DFT results

HSE06 predicts that Hg₃SSe₂ (No. 36) (remark: doubtful: it includes the strain energy of another functional's geometry) has an E_f of -0.3 eV/atom. MACE-MPA-0 (machine-learned potential) gives a Vac_Hf[0] center (site 2 of 2) in ordered Hf₀.₇₅Zr₀.₂₅O₂ (No. 12) (36-atom cell, μi = μi(pure element)) an E_form of 16.9 eV.